compound  symmetry  system  measured  method  remark  result
Zn2SSe  P-4m2  neutral Zn-on-S antisite defect, 32-atom cell  -  HSE06@PBE  doubtful  net spin moment of the cell 2 μB
Ga3InN4  Cm  (010) surface, 8.2 Å film  -  optB86b-vdW  doubtful: it includes the strain energy of another functional's geometry  surface energy 1.76 J/m²
hcp Al  P63/mmc  -  Al (fcc, Fm-3m): density = 2.7 g/cm³  DFT-PBEsol  -  lattice constant a 2.817 Å; lattice constant c 4.753 Å; density 2.744 g/cm³; mean distance to the nearest neighbour 2.817 Å; mean distance from Al to its 12 nearest neighbours 2.848 Å
Sn3Si4  R3m  -  -  PET-OMAD-S (machine-learned potential)  -  shear modulus (Hill average) 21.44 GPa; Young's modulus (Hill average) 57.29 GPa; elastic constant C11 87.98 GPa; elastic constant C12 37.94 GPa; elastic constant C13 41.26 GPa; elastic constant C33 111.7 GPa
Pd3CoGe2Si2  Pm  -  -  DFT-PBE  -  volume 15.0 Å³ per atom
cubic NiAs2  -  neutral As vacancy defect, 24-atom cell  -  DFT-PBE  -  density of states within about 0.4 eV of the Fermi level 0.384 states/eV per atom
SnSSe  Pm  two-dimensional structure, 2 layers  -  SevenNet-l3i5+D3(BJ) (machine-learned potential)  -  cleavage energy 0.35 J/m²
2H-SiC  P63mc  (11-20) surface, 7.7 Å film, hydrogen-capped  -  PBE+D3(BJ)  -  ionization potential 5.17 eV
alpha-SnO  -  two-dimensional structure, 3 layers  SnO (P4/nmm): ionisation energy = 4.65 eV (film, p-type, measured in air, photoelectron spectroscopy in air)  DFT (LDA)  -  ionization potential 4.34 eV
CsRbNi2Cl6  P-6m2  -  -  rVV10+U  doubtful: it includes the strain energy of another functional's geometry  energy of mixing from CsNiCl3 and RbNiCl3 in the P63/mmc structure 2.410 meV/atom
Fe2MoB4  Immm  (001) surface, 6.3 Å film  -  DFT (LDA)  doubtful: it includes the strain energy of another functional's geometry  surface energy 3.21 J/m²
WCrO6  Pmm2  -  -  LDA+U  doubtful  volume 12.8 Å³ per atom